We ran r2SCAN meta-GGA on WAlO4 (C2/m) (+2% biaxial strain in the (100) plane) (remark: doubtful) and found that its electron band mass is 2.55 m_e.
When B5AlN4P2 (R3) (-0.5% biaxial strain in the (0001) plane) is calculated with GGA-PBEsol, the electron band mass is 0.76 m_e.
When CaSbO₃ (C2/m, #12) (on the lattice of SrSbO3) is calculated with r2SCAN meta-GGA, the electron band mass is 0.44 m_e.
We ran r2SCAN meta-GGA on TaY₃O₇ (Cmcm, #63) (+4.5% shear strain between [001] and [100]) (remark: doubtful) and found that its electron band mass is 1.00 m_e.
When C₂₀H₁₈ (C2, #5) is calculated with r2SCAN+rVV10, the electron band mass is 3.04 m_e.
When AgBi2S3Cl (P21/m) (-2% biaxial strain in the (001) plane) is calculated with GGA-PBEsol, the electron band mass is 0.35 m_e.
We ran GGA-PBEsol on Pb₄K₄As₂SbP (Cm, #8) and found that its electron band mass is 0.35 m_e.
We ran r2SCAN meta-GGA on ZrPbO₃ (R3̄c, #167) (+4.5% shear strain between [1-100] and [0001]) and found that its electron band mass is 0.35 m_e.
When Cd₆S₅Se (R3m, #160) is calculated with r2SCAN meta-GGA, the electron band mass is 0.14 m_e.
We ran SCAN+rVV10 on Mg₂SiS₄ (P3̄m1, #164) (-1% uniaxial strain along [11-20]) and found that its electron band mass is 0.33 m_e.
We ran mBEEF on CO₂ (P4₂/mnm, #136) (at 2 GPa) and found that its electron band mass is 0.74 m_e.
We ran rVV10 on C₁₄H₁₆N₂S₆ (P1̄, #2) (at 4 GPa) and found that its electron band mass is 1.41 m_e.